formula & space group & system & theory & remark & result & measured \\
\hline
VCrIr3Mn3 & P-6m2 & -1% uniaxial strain along [11-20] & HISS & doubtful: the cells may differ in a second way, such as a distortion that only some of them made, so their differences needn't come from the stated change & density of states within about 0.2 eV of the Fermi level 0.378 states/eV per atom; energy relative to the unstrained cell -6.183 meV/atom; uniaxial stress, positive in tension 0.089 GPa & - \\
AlGaPt5 & No. 123 & - & HSE06 & - & density of states within about 0.2 eV of the Fermi level 0.530 states/eV per atom & - \\
W2NbS3Se3 & Cm & - & SCAN+rVV10 & - & density of states within about 0.2 eV of the Fermi level 0.309 states/eV per atom & - \\
Ag2CaIn & No. 225 & - & LDA & - & density of states within about 0.2 eV of the Fermi level 0.440 states/eV per atom; mean Fermi velocity 8.120 10⁵ m/s & - \\
La3BiAs2 & Immm & - & r2SCAN & - & density of states within about 0.2 eV of the Fermi level 0.067 states/eV per atom & - \\
TiTe2 (titanium ditelluride) & No. 160 & - & r2SCAN+rVV10 & - & density of states within about 0.2 eV of the Fermi level 0.540 states/eV per atom; mean Fermi velocity 2.030 10⁵ m/s & - \\
Zr4AsC2S & P-6m2 & - & HSEsol & - & density of states within about 0.2 eV of the Fermi level 0.325 states/eV per atom & - \\
CaIr2Ti & No. 123 & - & MS-PBEl & - & density of states within about 0.2 eV of the Fermi level 0.385 states/eV per atom & - \\
CoFe & No. 38 & - & r2SCAN & doubtful: it relaxed to a cell whose proportions differ from the given one's by over 8% & density of states within about 0.2 eV of the Fermi level 0.770 states/eV per atom; spin polarisation near the Fermi level -66.33 %; largest spin moment on one atom 2.925 μB & CoFe (Pm-3m): ordered moment = 2.9 μB (for Fe, ordered alloy, neutron diffraction and magnetometer) \\
L12 TiAl3 & Pm-3m & +1% biaxial strain in the (001) plane & LAK & - & density of states within about 0.2 eV of the Fermi level 0.552 states/eV per atom; mean Fermi velocity 5.435 10⁵ m/s; energy relative to the unstrained cell 3.489 meV/atom; mean in-plane stress, positive in tension 2.567 GPa & - \\
CoTe (cobalt(II) telluride) & No. 194 & - & LDA & - & density of states within about 0.2 eV of the Fermi level 0.746 states/eV per atom; mean Fermi velocity 3.920 10⁵ m/s & - \\
Ni2Si2Y & No. 139 & (110) biaxial strain, ε = +2% & r2SCAN+SOC & - & density of states within about 0.2 eV of the Fermi level 0.627 states/eV per atom; energy relative to the unstrained cell 8.663 meV/atom; mean in-plane stress, positive in tension 4.521 GPa & - \\
Ti3Te2 & I4/mmm & on the lattice of Hf3Te2 & rev-vdW-DF2 & - & density of states within about 0.2 eV of the Fermi level 0.998 states/eV per atom & - \\
Au5La & No. 216 & - & r2SCAN+rVV10 & - & density of states within about 0.2 eV of the Fermi level 0.503 states/eV per atom & - \\
AlGePt5 & No. 123 & - & HSE06 & - & density of states within about 0.2 eV of the Fermi level 0.325 states/eV per atom; shear modulus (Hill average) 91.08 GPa; Young's modulus (Hill average) 240.8 GPa; elastic constant C11 320.2 GPa; elastic constant C12 195.6 GPa; elastic constant C13 170.4 GPa & - \\
Sc3Zr & No. 123 & - & PBEsol & - & density of states within about 0.2 eV of the Fermi level 1.509 states/eV per atom; mean Fermi velocity 2.288 10⁵ m/s; shear modulus (Hill average) 30.85 GPa; Young's modulus (Hill average) 79.63 GPa; elastic constant C11 116.0 GPa; elastic constant C12 22.54 GPa & - \\
Al2BaGe2La & No. 164 & - & SCAN+rVV10 & - & density of states within about 0.2 eV of the Fermi level 0.401 states/eV per atom & - \\
Ga5N4Sb & Imm2 & on the lattice of Ga5N4As & TASK & - & density of states within about 0.2 eV of the Fermi level 0.083 states/eV per atom & - \\
FeGa2Si & P63/mmc & -2.4% biaxial strain in the (0001) plane & r2SCAN & - & density of states within about 0.2 eV of the Fermi level 0.376 states/eV per atom; energy relative to the unstrained cell 19.79 meV/atom; mean in-plane stress, positive in tension -10.38 GPa & - \\
AlMoW2 & No. 40 & - & optPBE-vdW & - & density of states within about 0.2 eV of the Fermi level 0.458 states/eV per atom & - \\
InNSc2Y & No. 123 & uniaxial strain ε = -0.75% along [110] & HSE12 & - & density of states within about 0.2 eV of the Fermi level 0.374 states/eV per atom; energy relative to the unstrained cell 0.780 meV/atom; uniaxial stress, positive in tension -1.790 GPa & - \\
Al2GaN2Sb & No. 119 & - & HSE06 & - & density of states within about 0.2 eV of the Fermi level 0.326 states/eV per atom & - \\
Sc5Co4Ni & P4/mmm & +0.8% uniaxial strain along [100] & LDA & - & density of states within about 0.2 eV of the Fermi level 0.672 states/eV per atom; largest spin moment on one atom 0.000 μB & - \\
Ge2Sb2O & Cmc21 & - & PBEsol & - & density of states within about 0.2 eV of the Fermi level 0.180 states/eV per atom & - \\